{"formula": "c-BN", "case": "C(N)-V(N) complex, charge -1, spin 1/2, about Cs symmetry, nucleus: B with 4 N at 1.55 to 1.56 Å, 2.52 Å from the atom with the most spin, mean of 2 alike", "xc": "HSE", "quadrupole coupling eQVzz/h of ¹¹B [MHz]": -0.10, "net spin on the atom (in its Voronoi cell) [electrons]": 0.011, "net s spin on the atom (in its PAW sphere) [electrons]": 0.002, "net p spin on the atom (in its PAW sphere) [electrons]": 0.006}